Within DFT-r2SCAN, an O atom (neighbours Ga at 1.91 Å (which has 5 O), In at 2.04 Å (5 O), In at 2.07 Å (5 O); 3.92 Å from the defect) at an O vacancy (charge +2; the missing O was bonded to 3 In and 1 Ga; nearest metals Ga at 1.8 Å, In at 2.1 Å, In at 2.1 Å, In at 2.6 Å and Ga at 3.8 Å) in a-In-Ga-O (cation ratio In:Ga = 2:1) (remark: such values missed their lab check; a learned potential made the glass; includes a lasting rearrangement of the glass) is found to have a C_Q (e²qQ/h) of ¹⁷O of 5.09 MHz and a quadrupolar asymmetry of 0.75.
An O atom (bonded to 1 In and 2 Ga at 1.82 to 2.13 Å) in a-In-Ga-O (cation ratio In:Ga = 1:5) (defect-free, quenched sample 3) was studied in DFT-r2SCAN (remark: such values missed their lab check; a learned potential made the glass), where its C_Q (e²qQ/h) of ¹⁷O equals 5.39 MHz and its quadrupolar asymmetry equals 0.22.
An O atom (bonded to 2 Ga and 1 Zn at 1.86 to 2.09 Å) in a-Ga-Zn-O (cation ratio Ga:Zn = 5:1) (defect-free, quenched sample 6) was studied in HSE06 on r2SCAN geometries (remark: such values missed their lab check; a learned potential made the glass), where its C_Q (e²qQ/h) of ¹⁷O equals 5.61 MHz.
Within HSE06 on r2SCAN geometries, an O atom (bonded to 1 Ga and 2 Zn; 3.51 Å from the defect) at an O vacancy (charge 0; the missing O was bonded to 1 In, 1 Ga and 2 Zn; nearest metals Zn at 1.8 Å, In at 1.9 Å, Zn at 1.9 Å, Ga at 2.5 Å and Zn at 3.4 Å) in amorphous In-Ga-Zn oxide (In:Ga:Zn = 1:1:2) (remark: such values missed their lab check; a learned potential made the glass) is found to have a C_Q (e²qQ/h) of ¹⁷O of 4.50 MHz.
Within DFT-r2SCAN, an O atom (bonded to 1 In, 1 Ga and 2 Zn at 1.90 to 2.24 Å) in a-In–Ga–Zn–O with cation ratio In:Ga:Zn = 3:2:1 (defect-free, quenched sample 4) (remark: such values missed their lab check; a learned potential made the glass) is found to have a C_Q (e²qQ/h) of ¹⁷O of 2.49 MHz and a quadrupolar asymmetry of 0.26.
Within LAK on r2SCAN geometries, an O atom (bonded to 1 Ga and 2 Zn; to 2 Ga and 2 Zn without the defect; 3.07 Å from the defect) at interstitial H (charge +1; as a hydroxyl; nearest metals Zn at 2.4 Å, Zn at 2.5 Å, Ga at 2.6 Å, Zn at 2.7 Å and Ga at 3.0 Å) in a-Ga-Zn-O (cation ratio Ga:Zn = 2:1) (remark: such values missed their lab check; a learned potential made the glass; includes a lasting rearrangement of the glass) is found to have a C_Q (e²qQ/h) of ¹⁷O of -3.42 MHz.
An O atom (bonded to 4 Zn; 3.18 Å from the defect) at interstitial H (charge -1; as H on metal; nearest metals Zn at 1.7 Å, Zn at 1.7 Å, Zn at 1.9 Å, Zn at 3.1 Å and Zn at 3.2 Å) in a-In-Zn-O (cation ratio In:Zn = 1:5) was studied in HSE06 on r2SCAN geometries (remark: such values missed their lab check; a learned potential made the glass; usually not the lowest form at this charge; the sign means little, as η is near 1), where its C_Q (e²qQ/h) of ¹⁷O equals 3.08 MHz.
Within DFT-r2SCAN, an O atom (neighbours Ga at 1.81 Å (which has 4 O), Zn at 1.92 Å (4 O), Zn at 1.97 Å (4 O); 2.63 Å from the defect) at an O vacancy (charge +2; the missing O was bonded to 2 Ga and 2 Zn; nearest metals Ga at 2.0 Å, Zn at 2.4 Å, Ga at 2.8 Å, Zn at 2.9 Å and Zn at 3.3 Å) in a-In–Ga–Zn–O with cation ratio In:Ga:Zn = 1:4:1 (remark: such values missed their lab check; a learned potential made the glass; the sign means little, as η is near 1) is found to have a C_Q (e²qQ/h) of ¹⁷O of -2.97 MHz and a quadrupolar asymmetry of 0.87.
Within DFT-r2SCAN, an O atom (bonded to 1 Ga and 3 Zn; 2.89 Å from the defect) at interstitial H (charge -1; as H on metal; nearest metals Zn at 1.6 Å, Zn at 1.6 Å, Zn at 2.8 Å, Zn at 2.9 Å and Zn at 3.2 Å) in amorphous Ga-Zn oxide (Ga:Zn = 1:5) (remark: such values missed their lab check; a learned potential made the glass; usually not the lowest form at this charge; includes a lasting rearrangement of the glass) is found to have a C_Q (e²qQ/h) of ¹⁷O of -2.57 MHz and a quadrupolar asymmetry of 0.67.
An O atom (bonded to 2 In and 2 Zn; 2.82 Å from the defect) at interstitial H (charge -1; as H on metal; nearest metals Zn at 1.6 Å, In at 1.9 Å, Zn at 2.2 Å, In at 3.2 Å and In at 3.2 Å) in a-In-Zn-O (cation ratio In:Zn = 1:1) was studied in DFT-r2SCAN (remark: such values missed their lab check; a learned potential made the glass; usually not the lowest form at this charge), where its C_Q (e²qQ/h) of ¹⁷O equals 1.78 MHz and its quadrupolar asymmetry equals 0.72.
Within DFT-r2SCAN, an O atom (bonded to 2 In and 2 Ga; 3.59 Å from the defect) at interstitial H (charge -1; as a hydroxyl; nearest metals Ga at 2.4 Å, Zn at 2.6 Å, In at 2.8 Å, Ga at 3.0 Å and Ga at 3.1 Å) in amorphous In-Ga-Zn oxide (In:Ga:Zn = 2:3:1) (remark: such values missed their lab check; a learned potential made the glass; metals trap two of the electrons, and in HSE06 such forms are almost never as stable as charge +1; includes a lasting rearrangement of the glass) is found to have a C_Q (e²qQ/h) of ¹⁷O of 3.62 MHz and a quadrupolar asymmetry of 0.49.
Within HSE06 on r2SCAN geometries, an O atom (bonded to 2 In and 1 Zn; 2.83 Å from the defect) at an O vacancy (charge +2; the missing O was bonded to 3 In and 1 Zn; nearest metals In at 2.3 Å, In at 2.3 Å, In at 2.6 Å, Zn at 2.7 Å and In at 3.3 Å) in amorphous In-Zn oxide (In:Zn = 2:1) (remark: such values missed their lab check; a learned potential made the glass; includes a lasting rearrangement of the glass) is found to have a C_Q (e²qQ/h) of ¹⁷O of 4.34 MHz.
An O atom (bonded to 3 In and 1 Ga at 1.92 to 2.49 Å) in a-In-Ga-O (cation ratio In:Ga = 1:1) (defect-free, quenched sample 6) was studied in HSE06 on r2SCAN geometries (remark: such values missed their lab check; a learned potential made the glass; the sign means little, as η is near 1), where its C_Q (e²qQ/h) of ¹⁷O equals 2.80 MHz.
An O atom (bonded to 2 In and 2 Ga; 2.73 Å from the defect) at an O vacancy holding one H (charge -1; as H on metal; the missing O was bonded to 3 Ga; nearest metals Ga at 1.7 Å, Ga at 2.0 Å, Ga at 2.2 Å, Ga at 3.0 Å and Zn at 3.3 Å) in amorphous InGaZnO4 (cooled at 3 K/ps) was studied in LAK on r2SCAN geometries (remark: such values missed their lab check; a learned potential made the glass; metals trap two of the electrons, and in HSE06 such forms are almost never as stable as charge +1), where its C_Q (e²qQ/h) of ¹⁷O equals 4.12 MHz.
An O atom (bonded to 1 In and 2 Ga; to 2 In and 2 Ga without the defect; 2.13 Å from the defect) at an O vacancy (charge 0; the missing O was bonded to 1 In and 2 Ga; nearest metals In at 1.6 Å, Ga at 1.7 Å, Ga at 2.4 Å, Ga at 3.2 Å and Ga at 3.7 Å) in amorphous In-Ga oxide (In:Ga = 1:2) was studied in HSE06 on r2SCAN geometries (remark: such values missed their lab check; a learned potential made the glass), where its C_Q (e²qQ/h) of ¹⁷O equals 6.33 MHz.
Within DFT-r2SCAN, an O atom (bonded to 4 In; to 3 In without the defect; 3.03 Å from the defect) at an O vacancy (charge +2; the missing O was bonded to 3 In; nearest metals In at 1.9 Å, In at 2.0 Å, In at 2.2 Å, In at 3.7 Å and In at 3.9 Å) in amorphous In-Zn oxide (In:Zn = 5:1) (remark: such values missed their lab check; a learned potential made the glass) is found to have a C_Q (e²qQ/h) of ¹⁷O of 1.53 MHz and a quadrupolar asymmetry of 0.74.
An O atom (bonded to 1 In, 1 Ga and 2 Zn; 3.36 Å from the defect) at an O vacancy (charge 0; the missing O was bonded to 1 In and 2 Ga; nearest metals Ga at 1.8 Å, In at 1.8 Å, Ga at 2.8 Å, Ga at 3.3 Å and Zn at 3.3 Å) in a-In–Ga–Zn–O with cation ratio In:Ga:Zn = 1:3:2 was studied in HSE06 on r2SCAN geometries (remark: such values missed their lab check; a learned potential made the glass), where its C_Q (e²qQ/h) of ¹⁷O equals -2.99 MHz.
Within LAK on r2SCAN geometries, an O atom (bonded to 3 In and 1 Zn; 2.83 Å from the defect) at interstitial H (charge -1; as H on metal; nearest metals In at 1.8 Å, Zn at 2.7 Å, In at 2.9 Å, In at 3.3 Å and Ga at 3.3 Å) in a-In–Ga–Zn–O with cation ratio In:Ga:Zn = 10:1:1 (remark: such values missed their lab check; a learned potential made the glass; the structure isn't a minimum in HSE06; usually not the lowest form at this charge) is found to have a C_Q (e²qQ/h) of ¹⁷O of 3.15 MHz.
Within HSE06 on r2SCAN geometries, an O atom (bonded to 2 In and 2 Zn; to 2 In and 1 Zn without the defect; 3.45 Å from the defect) at interstitial H (charge -1; as H on metal; nearest metals Ga at 1.6 Å, In at 2.1 Å, In at 2.9 Å, Zn at 3.4 Å and Ga at 3.7 Å) in a-In–Ga–Zn–O with cation ratio In:Ga:Zn = 2:1:3 (remark: such values missed their lab check; a learned potential made the glass; usually not the lowest form at this charge; includes a lasting rearrangement of the glass; the sign means little, as η is near 1) is found to have a C_Q (e²qQ/h) of ¹⁷O of -2.88 MHz.
Within HSE06 on r2SCAN geometries, an O atom (bonded to 4 Zn; 3.11 Å from the defect) at an O vacancy holding one H (charge +1; as H on metal; the missing O was bonded to 4 Zn; nearest metals Zn at 1.7 Å, Zn at 2.0 Å, Zn at 2.2 Å, Zn at 2.7 Å and Zn at 3.2 Å) in amorphous Ga-Zn oxide (Ga:Zn = 1:2) (remark: such values missed their lab check; a learned potential made the glass) is found to have a C_Q (e²qQ/h) of ¹⁷O of -2.39 MHz.
Within HSE06 on r2SCAN geometries, an O atom (bonded to 3 Ga at 1.86 to 1.94 Å) in Ga2O3 in the amorphous phase (defect-free, quenched sample 5) (remark: such values missed their lab check; a learned potential made the glass) is found to have a C_Q (e²qQ/h) of ¹⁷O of 5.61 MHz.
An O atom (bonded to 1 In and 2 Zn; 2.87 Å from the defect) at an O vacancy holding one H (charge -1; as H on metal; the missing O was bonded to 2 In and 2 Zn; nearest metals In at 1.9 Å, Zn at 2.1 Å, Zn at 2.1 Å, In at 2.2 Å and Zn at 3.5 Å) in a-In-Zn-O (cation ratio In:Zn = 1:2) was studied in HSE06 on r2SCAN geometries (remark: such values missed their lab check; a learned potential made the glass; it may ionize in a larger cell; metals trap two of the electrons, and in HSE06 such forms are almost never as stable as charge +1), where its C_Q (e²qQ/h) of ¹⁷O equals 4.76 MHz.
Within DFT-r2SCAN, an O atom (bonded to 1 In, 1 Ga and 1 Zn at 1.84 to 2.17 Å) in a-In–Ga–Zn–O with cation ratio In:Ga:Zn = 2:1:2 (defect-free, quenched sample 6) (remark: such values missed their lab check; a learned potential made the glass) is found to have a C_Q (e²qQ/h) of ¹⁷O of 4.74 MHz and a quadrupolar asymmetry of 0.39.
An O atom (bonded to 1 In and 3 Zn; 3.65 Å from the defect) at an O vacancy with one H 2.3 Å away (charge -1; as H on metal; the missing O was bonded to 1 Ga and 3 Zn; the metals nearest to the vacant site are Ga at 1.5 Å, Zn at 1.7 Å, Zn at 1.7 Å, Zn at 2.6 Å and In at 3.4 Å) in a-In–Ga–Zn–O with cation ratio In:Ga:Zn = 1:3:6 was studied in LAK on r2SCAN geometries (remark: such values missed their lab check; a learned potential made the glass; metals trap two of the electrons, and in HSE06 such forms are almost never as stable as charge +1), where its C_Q (e²qQ/h) of ¹⁷O equals -2.21 MHz.
An O atom (bonded to 2 In, 1 Ga and 1 Zn; 3.12 Å from the defect) at an O vacancy (charge +2; the missing O was bonded to 3 In and 1 Ga; nearest metals Ga at 2.3 Å, In at 2.6 Å, In at 2.6 Å, In at 2.6 Å and Zn at 2.7 Å) in a-In–Ga–Zn–O with cation ratio In:Ga:Zn = 4:1:1 was studied in DFT-r2SCAN (remark: such values missed their lab check; a learned potential made the glass), where its C_Q (e²qQ/h) of ¹⁷O equals -2.36 MHz and its quadrupolar asymmetry equals 0.74.
An O atom (bonded to 3 In at 2.05 to 2.22 Å) in a-In–Ga–Zn–O with cation ratio In:Ga:Zn = 3:1:1 (defect-free, quenched sample 7) was studied in HSE06 on r2SCAN geometries (remark: such values missed their lab check; a learned potential made the glass), where its C_Q (e²qQ/h) of ¹⁷O equals 6.38 MHz.
Within HSE06 on r2SCAN geometries, an O atom (bonded to 2 In and 1 Ga at 1.90 to 2.07 Å) in a-In-Ga-O (cation ratio In:Ga = 3:1) (defect-free, quenched sample 8) (remark: such values missed their lab check; a learned potential made the glass) is found to have a C_Q (e²qQ/h) of ¹⁷O of 4.62 MHz.
Within DFT-r2SCAN, an O atom (bonded to 3 Ga and 1 Zn at 1.83 to 2.20 Å) in amorphous Ga-Zn oxide (Ga:Zn = 1:1) (defect-free, quenched sample 6) (remark: such values missed their lab check; a learned potential made the glass) is found to have a C_Q (e²qQ/h) of ¹⁷O of -3.10 MHz and a quadrupolar asymmetry of 0.72.